formula	symmetry	method	result
Ca2FeAsO6	P4mm	r2SCAN+U	principal EFG component V$_{zz}$ at the As site 1.11 ×10²¹ V/m²; asymmetry parameter η of the As EFG tensor 0.00; As quadrupolar coupling constant C$_{Q}$ (absolute value) 8.31 MHz; frequency of the uppermost As NQR line 4.16 MHz
CrInTe$_{2}$	R$\bar{3}$m, no. 166	r2SCAN+rVV10	principal EFG component V$_{zz}$ at the In site -0.91 ×10²¹ V/m²; asymmetry parameter η of the In EFG tensor 0.00; In quadrupolar coupling constant C$_{Q}$ (absolute value) 17.1 MHz; frequency of the uppermost In NQR line 2.84 MHz; principal EFG component V$_{zz}$ at the Cr site 0.93 ×10²¹ V/m²; asymmetry parameter η of the Cr EFG tensor 0.00
Mo$_{3}$N$_{4}$Ti	Pm$\bar{3}$m, no. 221	DFT (r2SCAN)	principal EFG component V$_{zz}$ at the Ti site 0.15 ×10²¹ V/m²; asymmetry parameter η of the Ti EFG tensor 0.00; Ti quadrupolar coupling constant C$_{Q}$ (absolute value) 0.916 MHz; frequency of the uppermost Ti NQR line 0.196 MHz; principal EFG component V$_{zz}$ at the Mo site 3.79 ×10²¹ V/m²; asymmetry parameter η of the Mo EFG tensor 0.47
ordered Mg$_{3.5}$Zn$_{0.5}$Pd	P3m1, no. 156	DFT (r2SCAN)	principal EFG component V$_{zz}$ at the Zn site 3.16 ×10²¹ V/m²; asymmetry parameter η of the Zn EFG tensor 0.00; Zn quadrupolar coupling constant C$_{Q}$ (absolute value) 9.32 MHz; frequency of the uppermost Zn NQR line 2.79 MHz
As$_{4}$Ni$_{2}$Pd$_{2}$TiZr$_{2}$	Pm, no. 6	DFT (r2SCAN)	principal EFG component V$_{zz}$ at the Ti site 0.72 ×10²¹ V/m²; asymmetry parameter η of the Ti EFG tensor 0.96; Ti quadrupolar coupling constant C$_{Q}$ (absolute value) 4.28 MHz; frequency of the uppermost Ti NQR line 0.827 MHz
Ir$_{2}$NiSe$_{4}$	Fd$\bar{3}$m, no. 227	DFT (r2SCAN)	principal EFG component V$_{zz}$ at the Ni site 0.00 ×10²¹ V/m²; principal EFG component V$_{zz}$ at the Se site -3.92 ×10²¹ V/m²; asymmetry parameter η of the Se EFG tensor 0.00
C8H24Cl2N2Si4	P21/c	r2SCAN+rVV10	principal EFG component V$_{zz}$ at the N site -3.69 ×10²¹ V/m²; asymmetry parameter η of the N EFG tensor 0.01; N quadrupolar coupling constant C$_{Q}$ (absolute value) 1.82 MHz; frequency of the uppermost N NQR line 1.37 MHz; principal EFG component V$_{zz}$ at the Cl site 16.1 ×10²¹ V/m²; asymmetry parameter η of the Cl EFG tensor 0.01
Yb5Re2O12	C2/m	DFT (r2SCAN)	principal EFG component V$_{zz}$ at the Re site 31.5 ×10²¹ V/m²; asymmetry parameter η of the Re EFG tensor 0.53; Re quadrupolar coupling constant C$_{Q}$ (absolute value) 1475 MHz; frequency of the uppermost Re NQR line 422 MHz
Ru(NH3)4(HSO3)2	P21/c	r2SCAN+rVV10	principal EFG component V$_{zz}$ at the Ru site -1.65 ×10²¹ V/m²; asymmetry parameter η of the Ru EFG tensor 0.58; Ru quadrupolar coupling constant C$_{Q}$ (absolute value) 18.4 MHz; frequency of the uppermost Ru NQR line 5.20 MHz; principal EFG component V$_{zz}$ at the S site -15.7 ×10²¹ V/m²; asymmetry parameter η of the S EFG tensor 0.45
NaLiHfF6	P-31c	DFT (r2SCAN)	principal EFG component V$_{zz}$ at the Na site 0.031 ×10²¹ V/m²; asymmetry parameter η of the Na EFG tensor 0.00; Na quadrupolar coupling constant C$_{Q}$ (absolute value) 0.078 MHz; frequency of the uppermost Na NQR line 0.039 MHz; principal EFG component V$_{zz}$ at the Li site -0.059 ×10²¹ V/m²; asymmetry parameter η of the Li EFG tensor 0.00
BPd$_{4}$Pt$_{2}$	Fddd, no. 70	DFT (r2SCAN)	principal EFG component V$_{zz}$ at the Pd site 3.50 ×10²¹ V/m²; asymmetry parameter η of the Pd EFG tensor 0.12; Pd quadrupolar coupling constant C$_{Q}$ (absolute value) 55.8 MHz; frequency of the uppermost Pd NQR line 16.7 MHz; principal EFG component V$_{zz}$ at the B site -0.67 ×10²¹ V/m²; asymmetry parameter η of the B EFG tensor 0.07
Ga$_{2}$LaRu	P2$_{1}$/m, no. 11	DFT (r2SCAN)	principal EFG component V$_{zz}$ at the La site 5.08 ×10²¹ V/m²; asymmetry parameter η of the La EFG tensor 0.96; La quadrupolar coupling constant C$_{Q}$ (absolute value) 25.3 MHz; frequency of the uppermost La NQR line 4.89 MHz; principal EFG component V$_{zz}$ at the Ru site 13.9 ×10²¹ V/m²; asymmetry parameter η of the Ru EFG tensor 0.25
Au$_{3}$Ga$_{2}$Y$_{2}$	C2/m, no. 12	DFT (r2SCAN)	principal EFG component V$_{zz}$ at the Y site -2.00 ×10²¹ V/m²; asymmetry parameter η of the Y EFG tensor 0.67; principal EFG component V$_{zz}$ at the Ga site -3.89 ×10²¹ V/m²; asymmetry parameter η of the Ga EFG tensor 0.26; Ga quadrupolar coupling constant C$_{Q}$ (absolute value) 16.1 MHz; frequency of the uppermost Ga NQR line 8.12 MHz
F$_{7}$Fr$_{2}$Hg$_{2}$	C2/m, no. 12	DFT (r2SCAN)	principal EFG component V$_{zz}$ at the Fr site 7.36 ×10²¹ V/m²; asymmetry parameter η of the Fr EFG tensor 0.06
AgSi$_{3}$Sr$_{2}$	Fddd, no. 70	DFT (r2SCAN)	principal EFG component V$_{zz}$ at the Ag site 16.1 ×10²¹ V/m²; asymmetry parameter η of the Ag EFG tensor 0.03
Pt2Cu5B	Pbam	DFT (r2SCAN)	principal EFG component V$_{zz}$ at the B site 1.78 ×10²¹ V/m²; asymmetry parameter η of the B EFG tensor 0.74; B quadrupolar coupling constant C$_{Q}$ (absolute value) 1.75 MHz; frequency of the uppermost B NQR line 0.950 MHz